Calculated properties

At the r2SCAN ΔSCF on r2SCAN+rVV10 geometries level, a C atom (bonded to 3 H and C; one of 3 alike) of intact adsorbed dicobalt hexacarbonyl tert-butylacetylene on hydroxylated monoclinic ZrO2(-111) surface (4.5 bridging OH/nm²) (coverage 0.75 per nm²) (remark: not checked against measurements; at best metastable, as a reacted form is lower; less sure, as electrons probably drifted into a level that the hole pulls down) shows a core-level C 1s binding-energy shift (relative to C bonded to 3 H and C in gaseous CCTBA) of -0.77 eV and a final-state (screening) part of the C 1s shift (relative to C bonded to 3 H and C in gaseous CCTBA) of -0.81 eV.

At the TASK level, O on C's site near the interface of SiO2 on the polar faces of 4H-SiC (0.1 Å into the amorphous SiO2 from interface 2, the C face, (000-1), of 4H-SiC against SiO2, at a site bonded to 4 Si) (remark: one site in one model; shallow levels aren't counted) shows a lowest-formation-energy charge state with the Fermi level at the valence band edge of 4H-SiC of 2 e and an equilibrium defect charge with E_F aligned to the bottom of the conduction band of 4H-SiC of 0.00 e.

At the DFT (r2SCAN) level, the vacancy–Li complex (V_Hf–Li_i) in m-HfO2 (charge -1, atom: Li with 5 O at 1.94 to 2.30 Å, part of the defect) shows a ground-state Bader charge of Li of 0.88 e.

According to TASK, C replacing O near the interface of an amorphous HfO2 layer on amorphous InGa3Zn2O8 (0.1 Å into the amorphous HfO2 from interface 1) (remark: one site in one model; a metastable level in HSE06; includes a wider rearrangement of the stack; its depth differs with its charge; the same calculation in HSE06 missed its lab check) has a thermodynamic charge-state transition energy (+3/+2) measured from the valence band top of amorphous InGa3Zn2O8 of 1.73 eV.

According to r2SCAN ΔSCF on r2SCAN+rVV10 geometries, a Ta atom (bonded to 5 F, and to Co and Si of the surface) of intact adsorbed TaF5 on bare CoSi2(111) slab whose topmost trilayer is Si–Co–Si (coverage 0.91 per nm²) (remark: not checked against measurements; partly dissociated, with a bond stretched by over 18%; less sure for a transition metal in a compound) has a Ta 4f7/2 BE shift from Ta with 5 bonded F neighbors in TaF5 vapor (WF of the adsorbate-free surface added) of -5.09 eV, a Ta 4f7/2 binding-energy shift excluding final-state relaxation, with the pre-adsorption surface work function added (reference: Ta bonded to 5 F in gas-phase TaF5) of -0.89 eV and a final-state (FS) term of the Ta 4f7/2 CLS (ref. Ta bound to 5 F in TaF5 gas, adsorbate-free surface WF added) of -4.20 eV.

According to DFT (r2SCAN), Sn solute atom in the Σ9 (114)/[1-10] symmetric tilt GB of face-centred cubic Ir (substituting for Ir 0.8 Å from the boundary plane, one solute atom per 1.25 nm²) (remark: this method missed its lab check) has a segregation energy ΔE_seg from a bulk Ir substitutional site (negative if bound) of -1.17 eV.

At the r2SCAN+rVV10 level, a free-standing (001) slab of polar orthorhombic (Pca21) HfO2 with 6 cation layers (polar axis c, 1×2 cell, with 2 × (OH⁻ added on the positive face and H⁺ added on the negative face), doped with 2 In for Hf and 1 O vacancy per 52 Å² cell, dopants in the outermost cation layer at the polarization's positive face) (remark: not checked against measurements; includes a lasting rearrangement of the host) shows a mean doping-induced bond-vector change in cation layer 1 from the positive polar face of 0.72 Å, a mean doping-induced bond-vector change in cation layer 2 from the positive polar face of 0.19 Å, a mean doping-induced bond-vector change in cation layer 3 from the positive polar face of 0.06 Å, a mean doping-induced bond-vector change in cation layer 4 from the positive polar face of 0.03 Å, a mean doping-induced bond-vector change in cation layer 5 from the positive polar face of 0.01 Å and a mean doping-induced bond-vector change in cation layer 6 from the positive polar face of 0.01 Å.

At the transition-state theory with Eckart tunneling on ωB97M-V//ωB97X-D3(BJ) level, the gas-phase chlorination of tungstenocene dihydride by BCl3 to Cp2W(H)Cl, with BHCl2 as coproduct (remark: not checked against measurements) shows a log10 of the fraction of collisions leading to reaction at 100 °C (high-pressure limit) of -12.6, a log10 of the fraction of collisions leading to reaction at 200 °C (high-pressure limit) of -11.2, a log10 of the fraction of collisions leading to reaction at 300 °C (high-pressure limit) of -10.3 and a log10 of the fraction of collisions leading to reaction at 400 °C (high-pressure limit) of -9.6.

At the DFT (r2SCAN) level, an O atom (bonded to 2 In and 1 Ga; 3.11 Å from the defect) at an O vacancy (charge +2; the missing O was bonded to 2 In and 2 Ga; nearest metals Ga at 2.1 Å, In at 2.3 Å, Ga at 2.4 Å, In at 2.7 Å and Ga at 3.3 Å) in amorphous 2:3:1 indium-gallium-zinc oxide (remark: not checked against measurements; a learned potential made the glass; without the cell's charged background, about 0.2 eV higher per unit of positive charge; with the core hole its sign may differ) shows an initial-state chemical shift of the O 1s binding energy from its mean in the defect-free film of -0.31 eV and an initial-state chemical shift of the O 1s XPS binding energy from the same atom's defect-free value of 0.13 eV.

According to DFT (r2SCAN), an O atom (bonded to 1 In, 2 Ga and 1 Zn; 3.02 Å from the defect) at an O vacancy (charge 0; the missing O was bonded to 1 In and 2 Ga; nearest metals In at 1.2 Å, Ga at 1.6 Å, Ga at 3.2 Å, Ga at 3.3 Å and Ga at 3.4 Å) in amorphous 1:4:1 indium-gallium-zinc oxide (remark: not checked against measurements; a learned potential made the glass; includes a lasting rearrangement of the glass; with the core hole its sign may differ) has an initial-state chemical shift of the O 1s binding energy from its mean in the defect-free film of 0.34 eV and an initial-state chemical shift of the O 1s XPS binding energy from the same atom's defect-free value of -0.07 eV.

According to DFT-PBEsol, the band of the antisymmetric As-H stretch of AsH2 bonded to Si (one mode per cell) at the reacting site after the step AsH3(g) → AsH2* + H* (at the two atoms of one dimer (bare Si and bare Si)) on clean Si0.75Ge0.25(001)-2×1 (2.4 nm² cell) (remark: not checked against measurements; the product may have lower forms) has an IR intensity per cell with the field normal to the surface of 2.2 km/mol.

At the LAK on r2SCAN geometries level, a Zn atom (neighbours O at 1.86, 1.95, 1.96 and 2.10 Å; nearest metal Zn at 2.62 Å; 2.49 Å from the defect) at interstitial H (charge +1; as a hydroxyl; nearest metals Zn at 2.4 Å, Zn at 2.5 Å, Zn at 2.6 Å, Zn at 2.8 Å and Zn at 2.8 Å) in amorphous gallium-zinc oxide (1:5 Ga:Zn) (remark: such values missed their lab check; a learned potential made the glass) shows a ⁶⁷Zn quadrupolar coupling constant C_Q of 26.1 MHz and a η_Q of 0.52.

According to DFT (r2SCAN), In on Ga's site next to Mg on Ga's site in beta-Ga2O3 (space group C2/m) (charge -1, on the Ga site with 6 O at 1.94 to 2.07 Å) (remark: such values missed their lab check) has an initial-state O 1s BE shift vs. pristine bulk (one atom at 3.3 Å from the defect center, lower-valued of 2 distinct environments there) of -1.06 eV, an initial-state O 1s core-level binding energy shift relative to the pristine crystal for an atom 3.3 Å from the defect center (higher value of 2 inequivalent site types at that distance) of -0.43 eV and an initial-state O 1s core-level shift ΔE_B with respect to the perfect crystal for the atom at 3.4 Å from the defect centre of -0.42 eV.

At the spin-polarized r2SCAN+rVV10 on geometries relaxed without spin level, the short-circuited VN(111)/wz-GaN(0001)/VN(111) heterostructure with each electrode terminated by its V plane (8 cation planes thick, rock-salt VN strained to fit the film, single domain) (remark: the same calculation in r2SCAN+rVV10 missed its lab check; an interface reacted; carriers spilled into the film in r2SCAN+rVV10, so barriers and fields reflect a pinned band edge, not the interface; includes any change in the interface's bonding) shows a Φ_n(P away from electrode) − Φ_n(P toward electrode) of -2.19 eV.

At the LAK on r2SCAN geometries level, InP (F-43m) with Ca replacing 1.56% of the In atoms (3.1×10²⁰ cm⁻³) (periodic array of neutral dopants, at the undoped r2SCAN+rVV10 lattice, no spin-orbit coupling) (remark: not checked against measurements) shows a VBM shift upon doping, with host-core alignment of 0.023 eV, an unfolded weight at the valence band edge E_v of 95 %, a Ca contribution to the valence band maximum of 1.2 %, a CBM shift upon doping, with host-core alignment of 0.039 eV, a CBM spectral weight of 97 % and a fraction of the conduction band edge state on calcium of 0.0 %.

At the rev-vdW-DF2 level, substitutional Sc at the Ru site 2.1 Å below the Al/Ru-terminated RuAl(110) surface shows a height of the scandium atom over the uppermost atoms of the pristine surface of -1.85 Å, a Sc displacement from the ideal lattice site of 0.26 Å, a distance from the scandium atom to its nearest ruthenium neighbor of 2.63 Å, a distance from the scandium atom to its nearest aluminum neighbor of 2.73 Å, a q_Bader(Sc) of 1.25 e and a maximum host-atom displacement Δr_max of 0.44 Å.

According to ωB97M-V/SMD//B3LYP-D4, the second intermediate in the aqueous cleavage of the Zn-O bond of Zn(OH)(H2O)2-OZn(OH)(H2O)2 (a cluster model of an oxide of In, Ga, Zn or Sn, such as IGZO or ITO) by HF2⁻ (3 further explicit waters, etchant at 1 mol/L, a path on which the metal first binds the new group; at this point: with the bond whole and a new group other than water on the metal) has a WBI(Zn–O_leaving) of 0.18, a net atomic charge of the zinc centre from intrinsic atomic orbitals of 1.56 e and an IAO partial charge of the leaving oxygen atom of -1.18 e.

At the LAK on r2SCAN geometries level, an O atom (bonded to 3 In; 2.72 Å from the defect) at interstitial H (charge +1; as a hydroxyl; nearest metals In at 2.6 Å, In at 2.7 Å, In at 2.8 Å, In at 2.9 Å and In at 2.9 Å) in amorphous In2O3 (remark: such values missed their lab check; a learned potential made the glass) shows a C_Q(¹⁷O) of 4.70 MHz.

According to HISS, an In dangling bond with two As and two O back-bonds close to the interface between Al2O3 and the In-terminated InAs(001) surface (1.0 Å into the InAs from interface 1, the upper cation-terminated (001) face of InAs against Al2O3, total charge 0, reaction: In• + HF → In-F + H) (remark: one path at one site in one model; the released atom ends up bonded, not free; an end point may not be fully relaxed; may include a change elsewhere in the stack; a carrier stays in the bands, so the reacting atoms have another charge; not checked against measurements) has a reverse energy barrier of 0.41 eV.

At the r2SCAN on HSE06 geometries level, the Mg–H complex (Mg_Al–H_i) in wurtzite AlN (charge +1, spin 1/2, about Cs symmetry, nucleus: Al with 4 N at 1.87 to 1.91 Å, 1.91 Å from the atom with the most spin, mean of 2 alike) (remark: the isotropic part lacks core polarization) shows an a_iso(²⁷Al) of -20.8 MHz and a ²⁷Al dipolar hyperfine coupling b (A_∥ = a_iso + 2b) of 0.54 MHz.

According to DFT (r2SCAN), an In atom (bonded to 5 O; 3.01 Å from the defect) at an O vacancy (charge 0; the missing O was bonded to 3 In and 1 Zn; nearest metals In at 2.0 Å, Zn at 2.4 Å, In at 2.5 Å, In at 2.5 Å and In at 3.0 Å) in amorphous 1:3:6 indium-gallium-zinc oxide (remark: such values missed their lab check, which had only other elements; a learned potential made the glass; it may ionize in a larger cell) has a ¹¹⁵In nuclear quadrupole coupling constant (C_Q) of -182 MHz and a η_Q of 0.59.

According to binary-encounter-Bethe (BEB) theory on G0W0 levels//ωB97X-D3(BJ), gaseous Mo(C4H6)(CO) (name: (butadiene)(carbonyl)molybdenum) (remark: not checked against measurements) has a total electron impact ionisation cross-section at 50 eV of 20.8 Å², a total electron impact ionisation cross-section at 70 eV of 21.6 Å², a total electron impact ionisation cross-section at 100 eV of 20.9 Å², a total electron impact ionisation cross-section at 200 eV of 16.4 Å², a total electron impact ionisation cross-section at 500 eV of 9.62 Å² and a total electron impact ionisation cross-section at 1000 eV of 5.83 Å².

According to DFT (r2SCAN), an O atom (bonded to 2 Ga and 1 Zn; 2.96 Å from the defect) at interstitial H (charge +1; as a hydroxyl; nearest metals Ga at 2.4 Å, Zn at 2.6 Å, Ga at 3.2 Å, Zn at 3.4 Å and Zn at 3.6 Å) in amorphous gallium-zinc oxide (1:1 Ga:Zn) (remark: such values missed their lab check; a learned potential made the glass; includes a lasting rearrangement of the glass) has a C_Q(¹⁷O) of 5.18 MHz and a η_Q of 0.07.

At the ωB97M-V//ωB97X-D3(BJ) level, the gas-phase dissociation TeMe(OtBu)⁺ → Te(OtBu)⁺ + CH3 (remark: not checked against measurements) shows a fragmentation energy at 0 K of 2.71 eV.

At the optB88-vdW//rev-vdW-DF2 level, the reaction Ti(CH3)(NH2)Cp2* → Ti(CH3)Cp2* + NH2* on N/Ti-terminated TiN(100) (remark: the same calculation in rev-vdW-DF2 missed its lab check; the barrier may be too low, as DFT didn't follow the whole path) shows an activation barrier relative to the adsorbed reactant of 1.16 eV.

At the harmonic transition-state theory on RPBE//rev-vdW-DF2 level, BCl3* → BCl2* + Cl* on Rh(100) shows a log10 of the forward rate constant in s⁻¹ at 200 °C of 13.0, a log10 of the forward rate constant in s⁻¹ at 300 °C of 13.1, a log10 of the forward rate constant in s⁻¹ at 400 °C of 13.1, a log10 of the reverse rate constant in s⁻¹ at 300 °C, per site at unit coverages of 4.2 and a log₁₀ of the surface reaction probability per collision from the gas phase at 300 °C of -1.4.

According to DD-PBE0 on r2SCAN geometries, an extra W atom in amorphous In2O3 (charge +6, mean over cells) (remark: not checked against measurements; a learned potential made the glass; a saddle is unconfirmed; a lower path may be missing) has an energy barrier to migrate 10 Å from the most stable site of 6.98 eV.

According to CCSD(T)//ωB97X-D3(BJ), gas-phase protolytic ligand exchange between ScBr3 and CH3C(O)OH forming Sc(CH3C(O)O)Br2 and HBr (remark: the same calculation in ωB97M-V missed its lab check on transition metals' reaction enthalpies) has a H(products) − H(reactants) at 298 K of -76.3 kJ mol⁻¹.

At the r2SCAN on HSE06 geometries level, the N–Na complex (N_O–Na_i) in α-quartz SiO2 (space group P3221) (charge +1, spin 1/2, about C1 symmetry, nucleus: N with 2 Si at 1.72 to 1.73 Å and 1 Na at 2.43 Å, part of the defect and with the most spin) shows a C_Q(¹⁴N) of 5.57 MHz and an atomic spin population (Voronoi partitioning) of 0.863 electrons.

According to HSE06 ΔSCF on r2SCAN+rVV10 geometries, a surface O atom (bonded to 2 H and 2 La; donating 2 H bonds to O; 0.3 Å above the adsorbate-free surface's top heavy atom) beside reacted HCl (split into Cl (on La) and H (on O)) on hydroxylated hexagonal La2O3(0001) (10.0 OH/nm²) (coverage 0.83 per nm²) (remark: its lab check passed, but had no case like this; one of several forms of this termination; the surface is metastable, as it has a lower form; the substrate's O line converged slowly; other products may be lower; a little less sure, as it converged slowly) has a ΔE_B(O 1s) relative to the substrate line of 4.16 eV.

According to LAK on r2SCAN geometries, an O atom (bonded to 3 Ga and 1 Zn at 1.91 to 2.10 Å) in amorphous gallium-zinc oxide (2:1 Ga:Zn) (defect-free, quenched sample 3) (remark: such values missed their lab check; a learned potential made the glass; the sign means little, as η is near 1) has a C_Q(¹⁷O) of 2.61 MHz.

At the PBEsol at r2SCAN's lattice level, Al on Si's site next to C on N's site in Si2N2O (space group Cmc21) (charge 0, C1 symmetry, local vibrational mode: the only one, in a phonon gap) (remark: its lab check passed, but had no case like this) shows an ω_harm of 845 cm^-1.